Calculated properties

the gas-phase ion-pair formation e⁻ + GeF(OH)3 → Ge(OH)3⁺ + F⁻ + e⁻; CCSD(T)//ωB97X-D3(BJ) (remark: not checked against measurements); 0 K thermochemical limit for the reaction 9.89 eV
the reaction Ir(hfac)(CO)2* + O* → Ir(CF3C(O)CC(CF3)O)(CO)2* + OH* on Ir(211), hfac: hexafluoroacetylacetonate; rev-vdW-DF2 (remark: this method missed its lab check); activation energy E_a (reference: reactants adsorbed separately) 2.21 eV
adsorbate-free β-Si₃N₄(0001), N atom (bonded to H and 2 C, and to Si of the surface; donating an H bond to N) of intact adsorbed HNMe2, coverage 0.67 × 10¹⁴ cm⁻²; PBEsol ΔSCF on r²SCAN+rVV10 geometries (remark: not checked against measurements; the surface is metastable, as it has a lower form); core-level N 1s binding-energy shift (relative to N bonded to H and 2 C in gaseous HNMe2) 1.37 eV
amorphous carbon-doped silicon oxide (SiCOH) with a methyl/Si molar ratio of unity (represented by Si₂₂C₂₂O₃₃H₆₆), one CH4 molecule, at the minimum-energy site of one simulation cell, centre 2.48 Å from the closest atom of the guest-free glass, closest contact H···H = 2.23 Å; r²SCAN+rVV10 (remark: not checked against measurements; the glass is a bond-switching model); solution energy E_sol (gas-phase reference, negative = bound) -0.22 eV; ZPE term in the dissolution energy 0.06 eV
amorphous 5:1:6 indium-gallium-zinc oxide, Zn atom (bonded to 4 O; 2.36 Å from the defect) at interstitial H (charge -1; as a hydroxyl; nearest metals Zn at 2.4 Å, Zn at 2.5 Å, In at 2.6 Å, In at 2.6 Å and In at 3.1 Å); r2SCAN meta-GGA (remark: such values missed their lab check; a learned potential made the glass; it may ionize in a larger cell; metals trap two of the electrons, and in HSE06 such forms are almost never as stable as charge +1; includes a lasting rearrangement of the glass); zinc-67 quadrupolar coupling C_Q -27.6 MHz; quadrupolar asymmetry parameter η_Q 0.50
Cl_O in low-density a-InGaZnO₄ (5.53 g/cm³), in place of O that had bonds to Ga (1.86 Å), Zn (1.94 Å) and In (2.32 and 2.40 Å), n-type limit (E_F at CBM), ½Cl₂ and ½O₂ reservoirs; HISS (remark: a learned potential made the glass; not checked against measurements; one site in one model; a lower form of another sort isn't counted); formation energy of the defect in the +1 charge state 2.53 eV
Heusler ScPd₂Ga, DFT-r2SCAN optimised crystal structure; r²SCAN + Boltzmann transport with a constant mean free path (remark: this method missed its lab check; the lattice has imaginary phonons at 295 K in one or more functionals); low-field Hall coefficient R_0 at T = 295 K 1.04 ×10⁻¹⁰ m³/C
Ru₂Al₃ (#139), randomly distributed Al vacancies, c = 3.0/100 per lattice site, or 5% relative to Al sites only; DFT (PBEsol); minimum interatomic distance r_min for Ru-Ru pairs 2.52 Å; shortest Ru–Al distance 2.46 Å; minimum interatomic distance r_min for Al-Al pairs 2.59 Å
P21/c-Hf₀.₅Zr₀.₅O₂, polar-phase (101) in-plane lattice, ε_∥ = +3%, this phase in its lowest-energy epitaxial orientation, single quasirandom Hf₁₆Zr₁₆O₆₄ supercell; DFT-LDA (remark: not checked against measurements); pseudocubic short-axis length 4.966 Å; b_pc (a_pc ≤ b_pc ≤ c_pc) 5.074 Å; length of the longest pseudocubic cell edge 5.147 Å
fcc elemental lead; HSE06 hybrid DFT (remark: not checked against measurements; the lattice has imaginary phonons at 295 K in one or more functionals); S_F, summed over both spins 37.6 Å⁻²; Fermi velocity averaged over the Fermi surface 16.1 ×10⁵ m/s; N(E_F) 0.461 states/(eV atom)
magnesium monoxide (#225), B_{Mg}–Hᵢ pair, energetically preferred configuration in each charge state; HSE06 hybrid DFT (remark: not checked against measurements); relaxation volume at charge +2, Fermi level at the top of the valence band 7.1 Å3; trace of the relaxation volume tensor for q = +2, E_F at the CBM 27.7 Å3; minimum dE_f/dε over defect orientations for biaxial tensile strain in the (001) plane, q = +2, E_F at the VBM -124 meV/%; maximum dE_f/dε over defect orientations for biaxial tensile strain in the (001) plane, q = +2, E_F at the VBM -89 meV/%; minimum ∂E_form/∂ε over orientations, uniaxial tension along [110] with lateral relaxation, charge state +2, Fermi level at E_v -83 meV/%; formation energy change per unit tensile strain under [110] uniaxial stress, highest value over orientations, q = +2, E_F at the valence band maximum -1 meV/%
indium gallium oxide (amorphous, 1 In per 2 Ga), O atom (bonded to 1 In and 3 Ga; 3.04 Å from the defect) at an O vacancy holding one H (charge -1; as H on metal; the missing O was bonded to 1 In and 3 Ga; nearest metals In at 2.0 Å, Ga at 2.1 Å, Ga at 2.2 Å, Ga at 2.4 Å and Ga at 3.2 Å); HSE06 on r²SCAN geometries (remark: such values missed their lab check; a learned potential made the glass; metals trap two of the electrons, and in HSE06 such forms are almost never as stable as charge +1; the sign means little, as η is near 1); ¹⁷O C_Q -1.90 MHz
the aqueous cleavage of the Si-N bond of Si(OH)3-NH2 (a cluster model of silicon nitride) by HCl, 3 further explicit waters, etchant at 1 mol/L, its parts already together, an alternative to the lowest path found, direct path with no adduct; ωB97M-V/C-PCM//B3LYP-D4 (remark: this method missed its lab check; ωB97M-V's Si-N barriers are far below those from measured etch rates); ΔG‡(25 °C, largest rise from reactants or any earlier minimum) 52.8 kJ/mol
wet-etch step in which HF in water breaks the Ge-Si bond of the SiGe cluster model Ge(SiH₃)(OH)₂-SiH₃, 3 extra explicit H2O, [etchant] = 1 M, associative pathway; ωB97M-V/SMD//B3LYP-D4 (remark: this method missed its lab check; ωB97M-V's barriers for Ge and SiGe are far above those from measured etch rates); ΔG‡(25 °C, largest rise from reactants or any earlier minimum) 148.5 kJ/mol; lg(k/s⁻¹) per bond from Eyring theory at 25 °C and c(etchant) = 1 mol/L -13.2; Eyring log(k_2/M⁻¹ s⁻¹) per bond at 25 °C and infinite dilution -13.2
amorphous SiO₂ with 4.1 OH/nm², reaction HexSH → C6H13S* + H* (by S-H scission, opening one of the surface's Si-O bonds; HexSH = hexanethiol), lateral cell area: 1.45 nm²; rev-vdW-DF2//r²SCAN+rVV10 (remark: r2SCAN+rVV10 missed its lab check on barriers; a lower path may exist; one patch of a glass that a learned potential made; the saddle covers only part of the step; the slab has a lower form); activation energy from the adsorbed state 1.59 eV; transition-state level, with the zero of energy at the separated reactants 0.60 eV
Bi₂Ta₃S₆ (#193), DFT-r2SCAN optimised crystal structure; HSE06 + Boltzmann transport with a constant relaxation time (remark: the same calculation in r2SCAN missed its lab check on Hall coefficients for a constant mean free path); normal Hall coefficient at 295 K (low field along a, negative for n-type conduction) 11.1 ×10⁻¹⁰ m³/C; ordinary part of the weak-field Hall coefficient at 295 K for H//c (R_H < 0 if electron-like) 43.2 ×10⁻¹⁰ m³/C; direction-averaged ordinary low-field Hall coefficient R_H at 295 K (negative for electrons) 21.8 ×10⁻¹⁰ m³/C
hydroxylated m-ZrO₂(1̄11) slab with 4.5 bridge-bonded OH per nm² of surface, C atom (in C9H24HfN3; bonded to 3 H and C; one of 3 alike) of the adsorbed product of the step O-H* + Hf(NEtMe)4 → O-Hf(NEtMe)3* + HNEtMe, coverage 0.75 × 10¹⁴ cm⁻²; r²SCAN+rVV10 (remark: the product may have lower forms); d_C-H 1.09 Å; C–C bond length 1.53 Å; vertical distance above the highest heavy atom of the adsorbate-free surface 4.4 Å
surface reaction CH₂CHCC_ads → CHCHCC_ads + H_ads on CoAl(110), Al/Co termination; rev-vdW-DF2 (remark: this method missed its lab check); activation energy (E_a) relative to the adsorbed reactant state 0.20 eV
regular Al–O linkage near the interface of an amorphous Al₂O₃ film on a bixbyite In₂O₃(001) surface, 0.4 Å into the amorphous Al2O3 from interface 1, total charge 0, reaction: Al-O + H2 → Al-H + H-O; r2SCAN meta-GGA (remark: one path at one site in one model; the bonds that change differ from those named; not checked against measurements); formation energy of the initial state from the neutral site and gas-phase H₂ 1.04 eV; energy at the top of the minimum-energy path relative to the unreacted neutral site and isolated H₂ 2.28 eV; final-state energy on the reaction path, measured from the unreacted neutral site and isolated H₂ 2.15 eV
elementary step SiH₄* → SiH₃* + H* on F-covered Mo(110) with 10.7 preadsorbed F atoms per nm², simulation cell of 1.12 nm² in the surface plane; rev-vdW-DF2 (remark: not checked against measurements; the layer rearranges into a higher form than its reference, and a lower one may exist; an adsorbed state may be short-lived; it may split as it lands; the layer has a lower arrangement that the search missed); surface reaction energy ΔE, each adsorbate in its own cell -1.03 eV
single adsorbed Co atom on Co(0001) surface-alloyed with Ti to 25% of the top layer; RPBE (remark: not checked against measurements; the added element's arrangement is assumed); lowest hopping diffusion barrier 0.755 eV; adatom–substrate atom exchange barrier 1.266 eV
splitting of CH₃C(CH₂)(CH₃)N* into CH₃C(CH₃)N* and CH₂* on the Mo₃Si(110) surface with silicon as the outermost layer; r²SCAN+rVV10//rev-vdW-DF2 (remark: the same calculation in rev-vdW-DF2 missed its lab check); activation energy (E_a) relative to the adsorbed reactant state 1.38 eV
(100)-oriented orthorhombic Hf₀.₅Zr₀.₅O₂ on amorphous SiO₂, mean line of the regular Hf atoms inside the orthorhombic Hf0.5Zr0.5O2 in a stack; PBEsol ΔSCF on HSE06 geometries (remark: one small model of the interface; the alloy is an ordered stand-in); difference of the Hf 4f binding energy from that of gaseous HfF4 (the solid's counted from the valence band maximum of orthorhombic Hf0.5Zr0.5O2, and the gas's from the vacuum level) -10.62 eV
La-doped HfO2/SiO2 on Si(001), O atom (bonded to 2 Si at 1.64 Å with an angle of 136°; 3.5 Å from the defect's centre; 0.9 Å into the amorphous SiO2 from the Si/SiO2 interface at the channel's lower face) at a Si dangling bond (backed by three Si) (charge +1; 0.9 Å into the Si from the Si/SiO2 interface at the channel's lower face) in a stack; HSE06 ΔSCF (remark: atoms' shifts narrowly missed their lab check; one small model of the interface); ΔE_B(O 1s) relative to the same atom in the defect-free system 0.35 eV